Computed values

At the r²SCAN level, the (221) facet of VLa3O6 (Cmc21) shows a surface energy of 0.79 J/m².
According to r2SCAN+rVV10, the (010) facet of InNbTe2O8 (Pca21) has a surface energy of 1.06 J/m².
According to r²SCAN, the (010) surface of CaMgGeO4 (Pnma) has a surface energy of 1.11 J/m².
At the r²SCAN level, the (210) facet of orthorhombic Ni2Ge (non-spin-polarized) shows a surface energy of 1.46 J/m².
At the r²SCAN level, the (111) surface of Mg3HfRh4 (P4/mmm) shows a surface energy of 2.07 J/m².
At the r2SCAN+rVV10 level, the (001) facet of ottemannite Sn2S3 shows a surface energy of 0.22 J/m².
According to r²SCAN, the (331) facet of AlVCo2 (Fm-3m) has a surface energy of 2.98 J/m².
According to r²SCAN, the (110) facet of cubic Laves phase Ir2Zr (remark: perhaps lowered by a distortion) has a surface energy of 2.18 J/m².
According to r²SCAN, the (221) facet of ordered Au2Te0.0625S0.9375 (P-43m) has a surface energy of 0.52 J/m².
At the r²SCAN level, the (10-2) facet of BeGd2EuO5 (P21/c) shows a surface energy of 1.31 J/m².
According to r²SCAN, the (510) facet of Co7Fe3 (C2/m) has a surface energy of 2.52 J/m².
At the r²SCAN level, the (110) surface of CaCo2Si3 (Cmcm) (no spin) shows a surface energy of 1.52 J/m².